{"formula": "Fe₅Al₄Si", "sg": "P4/mmm", "case": "Fe_Al⁰ center (14-fold site), 40-atom cell, from the pure elements", "xc": "PET-OMat-S (machine-learned potential)", "defect formation energy [eV]": 0.7}
{"formula": "La₂MoO₆", "sg": "P2₁/c", "case": "Laᵢ⁰ center, 36-atom cell, from the pure elements", "xc": "PBEsol", "remark": "doubtful: the cell isn't fully relaxed", "defect formation energy [eV]": -2.8}
{"formula": "K₂MgC₂O₆", "sg": "R3̄m", "case": "Va_C⁰ center, 44-atom cell, from the pure elements", "xc": "PBEsol", "defect formation energy [eV]": 10.2}
{"formula": "A-site-ordered perovskite LaFe₄Cu₃O₁₂", "case": "Va_Cu⁰ center, 40-atom cell, from the pure elements", "xc": "PBEsol", "defect formation energy [eV]": 1.7}
{"formula": "YGa₃", "sg": "Pm3̄m", "case": "Ga_Y⁰ center, 32-atom cell, Y-rich", "xc": "LDA", "remark": "doubtful: it includes the strain energy of another functional's geometry", "defect formation energy [eV]": 4.3}
{"formula": "Mg₂Pb₃S₅", "sg": "C2/m", "case": "S_Pb⁰ center (site 2 of 2), 40-atom cell, from the pure elements", "xc": "PET-OMAD-S+D3(BJ) (machine-learned potential)", "defect formation energy [eV]": 2.0}
{"formula": "K₂SnTeO₆", "sg": "R3", "case": "Teᵢ⁰ center, 30-atom cell, from the pure elements", "xc": "HSE06", "defect formation energy [eV]": 4.2}
{"formula": "MgTi2Sn", "sg": "P4/mmm", "case": "neutral Mg vacancy, 32-atom cell, from the pure elements", "xc": "r2SCAN", "defect formation energy [eV]": 1.5}
{"formula": "In₅Al₃As₄Sb₄", "sg": "R3m", "case": "Al_In⁰ center (site 3 of 5), 64-atom cell, from the pure elements", "xc": "SCAN+rVV10", "remark": "doubtful: it includes the strain energy of another functional's geometry", "defect formation energy [eV]": -0.2}
{"formula": "YInSnBr₆", "sg": "P312", "case": "Va_Br⁰ center, 27-atom cell, from the pure elements", "xc": "PBEsol", "defect formation energy [eV]": 3.2}
{"formula": "Zn₆S₃Se₂Te", "sg": "P3m1", "case": "Te_Zn⁰ center (site 4 of 6), 36-atom cell, from the pure elements", "xc": "r2SCAN", "defect formation energy [eV]": 3.9}
{"formula": "GaAl₅PAs₅", "sg": "R3", "case": "Al_As⁰ center (site 2 of 3), 24-atom cell, from the pure elements", "xc": "PET-OMat-S (machine-learned potential)", "defect formation energy [eV]": 3.1}
{"formula": "Au₅Ag₆Cu", "sg": "Immm", "case": "Va_Au⁰ center (site 2 of 3), 36-atom cell, from the pure elements", "xc": "r2SCAN", "defect formation energy [eV]": 0.9}
{"formula": "Y2SSe2", "sg": "Cmcm", "case": "neutral He interstitial, 30-atom cell, from the pure elements", "xc": "LDA", "remark": "doubtful: it includes the strain energy of another functional's geometry", "defect formation energy [eV]": 0.7}
{"formula": "Y₄InS₂", "sg": "P2₁/m", "case": "Yᵢ⁰ center, 28-atom cell, from the pure elements", "xc": "BEEF-vdW", "remark": "doubtful: it includes the strain energy of another functional's geometry", "defect formation energy [eV]": 3.6}
{"formula": "SrCo₂Ga₂", "sg": "I4/mmm", "case": "Va_Ga⁰ center, 25-atom cell, from the pure elements", "xc": "r2SCAN", "defect formation energy [eV]": 1.1}
{"formula": "Hf₃WAl₈", "sg": "Cm", "case": "Va_Hf⁰ center (next to 12 Al, 1 Hf and 3 W), 36-atom cell, from the pure elements", "xc": "PET-OMat-S (machine-learned potential)", "defect formation energy [eV]": 2.5}
{"formula": "MgRhCu2", "sg": "P4/mmm", "case": "neutral Cu vacancy, 32-atom cell, from the pure elements", "xc": "optPBE-vdW", "remark": "doubtful: it includes the strain energy of another functional's geometry", "defect formation energy [eV]": 1.1}
{"formula": "Ag4Sn3Se8", "sg": "R-3m", "case": "neutral Se vacancy (4-fold site), 30-atom cell, from the pure elements", "xc": "PET-MAD-S 1.6 (machine-learned potential)", "defect formation energy [eV]": 2.3}
{"formula": "Zr5CuSb3", "sg": "P63/mcm", "case": "neutral Sb-on-Cu antisite, 36-atom cell, from the pure elements", "xc": "r2SCAN", "defect formation energy [eV]": -0.6}
{"formula": "ScGa₃Al₃N₇", "sg": "Cm", "case": "Va_Al⁰ center (site 3 of 3), 42-atom cell, from the pure elements", "xc": "PET-OMat-S+D3(BJ) (machine-learned potential)", "defect formation energy [eV]": 9.5}
{"formula": "LaAuS₂", "sg": "Pc", "case": "Sᵢ⁰ center, 32-atom cell, from the pure elements", "xc": "r²SCAN+D4", "defect formation energy [eV]": 0.0}
{"formula": "BaSrSi", "sg": "F4̄3m", "case": "Va_Ba⁰ center, 24-atom cell, from the pure elements", "xc": "PBEsol", "defect formation energy [eV]": 2.1}
{"formula": "MnGaAl", "sg": "P4₂/mmc", "case": "Mn_Ga⁰ center, 24-atom cell, from the pure elements", "xc": "PBEsol", "defect formation energy [eV]": 1.6}
{"formula": "CsSnFBr₂", "sg": "P1̄", "case": "Va_Br⁰ center (site 1 of 2), 30-atom cell, from the pure elements", "xc": "r2SCAN", "defect formation energy [eV]": 3.1}
{"formula": "Pt₃Ni₅GeSi₃", "sg": "Pm", "case": "Va_Pt⁰ center (14-fold site), 24-atom cell, from the pure elements", "xc": "PET-OMat-S (machine-learned potential)", "remark": "doubtful: a label or description may not fit the structure that was computed", "defect formation energy [eV]": 1.3}
{"formula": "Sr₂ZnGa₄Al₃", "sg": "P4̄m2", "case": "Va_Sr⁰ center, 30-atom cell, from the pure elements", "xc": "PET-OMat-S (machine-learned potential)", "defect formation energy [eV]": 2.7}
{"formula": "Mg₄La₂PtAg", "sg": "Amm2", "case": "Va_La⁰ center (next to 3 Ag and 10 Mg), 32-atom cell, from the pure elements", "xc": "PET-OMat-S (machine-learned potential)", "defect formation energy [eV]": 1.7}
{"formula": "La₂S₃", "sg": "C2/m", "case": "Va_S⁰ center (site 2 of 2), 30-atom cell, La-rich", "xc": "PBEsol", "defect formation energy [eV]": 0.9}
{"formula": "Ca₃Ir₂Si₄", "sg": "C2/m", "case": "Ir_Si⁰ center (next to 3 Ir), 27-atom cell, from the pure elements", "xc": "PBEsol", "defect formation energy [eV]": 2.2}
{"formula": "Ca₃MgAg₂", "sg": "P4/mmm", "case": "Va_Mg⁰ center, 24-atom cell, from the pure elements", "xc": "PET-OMAD-S (machine-learned potential)", "defect formation energy [eV]": 0.7}
{"formula": "Mg2Cd2Se3Te", "sg": "R3m", "case": "neutral Cd vacancy (next to 4 Se), 32-atom cell, from the pure elements", "xc": "PBEsol", "defect formation energy [eV]": 3.3}